Simulation summary

| Formula | Space group | Case | Method | Remark | Result |
|---|---|---|---|---|---|
| alpha-Al2O3 | R-3c | Ca–Zr complex (Ca_Al–Zr_Al), charge +1, spin 1/2, about C1 symmetry, nucleus: Al with 6 O at 1.85 to 1.98 Å, 1.87 Å from the atom with the most spin | PBEsol on HSE06 geometries | the sign means little, as η is near 1 | quadrupole coupling eQVzz/h of ²⁷Al 1.43 MHz |
| 2H-AlN | - | O–Si complex (O_N–Si_Al), charge -1, spin 1/2, about Cs symmetry, nucleus: Al with 1 O at 1.82 Å and 3 N at 1.90 to 1.98 Å, 2.87 Å from the atom with the most spin, mean of 2 alike | r2SCAN on HSE06 geometries | - | quadrupole coupling eQVzz/h of ²⁷Al -3.51 MHz; net spin on the atom (in its Voronoi cell) 0.124 electrons |